LiYSnWO₆ (P2₁) by r2SCAN -> density 6.31 g/cm³, energy above competing phases 104 meV/atom, cohesive energy 5.92 eV/atom
Cs8Sn7TeI8O48 (C2) by r2SCAN -> density 4.71 g/cm³, energy above competing phases 64 meV/atom, cohesive energy 3.57 eV/atom